Simulation summary

* tetragonal CHN in I4mm, at 1 GPa: PBEsol+D3 (remark: doubtful) directionally averaged hole effective mass (harmonic mean) 2.681 mₑ
* AuBa₂CoN in P4/mmm, +1% isotropic strain within the (001) plane: r2SCAN length of lattice vector a 5.804 angstrom, unit-cell edge length c 3.530 angstrom, density 7.604 g/cm^3, average nearest-neighbour interatomic distance 2.546 angstrom, minimum first-shell coordination distance d_min of N 1.765 angstrom, longest N–neighbour distance in the first coordination sphere 1.765 angstrom
* Co₅Fe₇Pt₂ in P4/mmm: PBEsol electronic density of states near the Fermi level (within about 0.4 eV) 0.832 states/eV per atom, degree of spin polarisation around EF -52.84 %, maximum local spin moment 2.772 μ_B
* strontium silicofluoride in R3̄: PBEsol median energy of optical transitions 16.70 eV
* TaMoSi3C5 in R3m: r2SCAN E_f 0.03 eV/atom
* Sn₂Y in P6/mmm: PBEsol (remark: without LO-TO splitting) maximum zone-center phonon frequency (no LO-TO splitting) 118 cm^-1
* CrF₆InSn in P3: rVV10 compression modulus 23 GPa
* FeAu2In in Pmmm, -1.5% uniaxial strain along [100]: HSE03 (remark: doubtful) magnetization M 0.00 μ_B/atom